First-principles data

Compound & Symmetry & Case & Functional & Remark & Result & expt. \\
\hline
rock-salt ScN & Fm-3m & - & DFT-r2SCAN & - & formation energy -2.22 eV/atom & formation enthalpy -1.626 eV/atom (cubic, 298 K) \\
HfNbTa$_{2}$Si$_{2}$ & Amm2, no. 38 & under 6 GPa & DFT (LDA) & - & density of states within about 0.2 eV of the Fermi level 0.653 states/eV per atom & - \\
Y$_{2}$CNIBr & - & isolated sheet, cell parameters taken from La$_{2}$CNIBr & DFT-PBEsol & - & mean distance to the nearest neighbour 2.193 Å; height between the outermost atoms 6.314 Å; mean distance from the Y site to its first shell of neighbours 2.548 Å & - \\
rock-salt TaC & Fm-3m & - & DFT-PBEsol & - & lattice constant a 4.442 Å; density 14.62 g/cm³; mean distance to the nearest neighbour 2.221 Å; shortest distance from Ta to its first shell of neighbours 2.221 Å; longest distance from Ta to its first shell of neighbours 2.221 Å & a = 4.45 Å, density 14.5 g/cm³ (fcc) \\
Zn$_{3}$SeTe$_{2}$ & P3m1, no. 156 & - & DFT-PBE & - & density 5.331 g/cm³; mean distance to the nearest neighbour 2.578 Å; lattice constant a 4.273 Å; lattice constant c 10.44 Å; mean distance from the Zn site to its 4 nearest neighbours 2.616 Å & - \\
FeRu & P4/mmm, no. 123 & -0.5% strain applied along the [100] axis & DFT-PBEsol & doubtful & lattice constant c 3.554 Å; density 11.16 g/cm³; mean distance to the nearest neighbour 2.538 Å; shortest distance from Fe to its first shell of neighbours 2.538 Å; longest distance from Fe to its first shell of neighbours 2.570 Å; mean transverse strain 0.125 % & - \\
BVCSi & R3m, no. 160 & cell parameters taken from BVCGe & PBE+D3(BJ) & - & calculated band gap 0.00 eV & - \\
Y4As2S3 & P-6m2 & - & DFT-r2SCAN & - & volume 25.5 Å³/atom & - \\
ordered MoSe$_{0.5}$Te$_{1.5}$ & Pm, no. 6 & (001) plane strained biaxially by +1% & DFT (LDA) & - & density of states within about 0.4 eV of the Fermi level 0.361 states/eV per atom; energy relative to the unstrained cell 2.519 meV/atom; mean in-plane stress, positive in tension 1.647 GPa & - \\
WMnB$_{8}$ & P2/m, no. 10 & - & DFT-PBE & - & formation energy -0.18 eV/atom & - \\
BiAsSTe$_{2}$ & R3m, no. 160 & - & PBE+D3(BJ) & doubtful: the gap is so narrow that the bands may be crossed or inverted & calculated smallest direct gap 0.096 eV & - \\
PbSi$_{5}$C$_{6}$ & Cm, no. 8 & - & PET-OMAD-S+D3(BJ) (machine-learned potential) & - & bulk modulus 196 GPa & - \\
CuPt-ordered GaAs$_{0.5}$Sb$_{0.5}$ & - & (0001) plane strained biaxially by -1.5% & DFT-r2SCAN & - & density of states within about 0.2 eV of the Fermi level 0.009 states/eV per atom; energy relative to the unstrained cell 5.460 meV/atom; mean in-plane stress, positive in tension -2.238 GPa & - \\
W2MoS6 & Cm & +1.2% biaxial strain in the (001) plane & PBE+D3(BJ) & - & hole mass (harmonic mean over directions) 0.660 m_e; energy relative to the unstrained cell 2.147 meV/atom; mean in-plane stress, positive in tension 1.774 GPa & - \\
TiHf$_{2}$NbSi$_{4}$ & Pmmm, no. 47 & applied [010]–[001] shear of +2.4% & DFT-PBEsol & - & mean distance to the nearest neighbour 2.620 Å; shortest distance from Ti to its first shell of neighbours 2.578 Å; longest distance from Ti to its first shell of neighbours 2.578 Å & - \\
ordered Sc$_{0.5}$In$_{0.5}$N & P4/mmm, no. 123 & -1% strain applied along the [100] axis & DFT-PBEsol & - & calculated smallest direct gap 0.876 eV & - \\
WMoN & R3m, no. 160 & under 1.5 GPa & SevenNet-l3i5 (machine-learned potential) & - & volume 12.1 Å³/atom & - \\
rutile SnO$_{2}$ & P4$_{2}$/mnm, no. 136 & (001) plane strained biaxially by +3% & DFT-PBE & - & strain normal to the (001) plane -1.776 % & - \\
RbLaTiO$_{4}$ & I4mm, no. 107 & (100) biaxial strain, ε$_{∥}$ = -2.4%, ε$_{⊥}$ = 0 & DFT-PBEsol & - & mean distance to the nearest neighbour 2.156 Å; shortest distance from Ti to its first shell of neighbours 1.731 Å; longest distance from Ti to its first shell of neighbours 1.928 Å & - \\
IrPtCu$_{9}$Al & Imm2, no. 44 & (001) plane strained biaxially by -3% & DFT (LDA) & - & volume 11.6 Å³/atom & - \\
Hf$_{3}$Ti$_{2}$NbN$_{6}$ & Amm2, no. 38 & - & optB88-vdW & - & volume 11.0 Å³/atom & - \\
Sr$_{2}$TiSnO$_{6}$ & P4/mmm, no. 123 & - & DFT-PBEsol & - & lattice constant a 5.619 Å; lattice constant c 3.989 Å; density 5.772 g/cm³; mean distance to the nearest neighbour 2.130 Å & - \\
Sr$_{2}$NbZrO$_{6}$ & P4/mmm, no. 123 & under 10 GPa & DFT-PBEsol & - & volume 12.8 Å³/atom & - \\
GeSi$_{2}$ & I$\bar{4}$m2, no. 119 & (001) biaxial strain, ε$_{∥}$ = +1%, ε$_{⊥}$ = 0 & DFT-PBEsol & - & lowest optical phonon at the zone centre (negative if imaginary) 94.90 cm⁻¹ & - \\